AgCdSbS4 [I-4] by PBEsol => K0 24 GPa
lead molybdate (PbMoO4) [I41/amd, no. 141] by PET-MAD-S 1.6 (machine-learned potential) => K0 68 GPa [experiment: PbMoO4 (I41/a): bulk modulus = 71 GPa (from elastic constants)]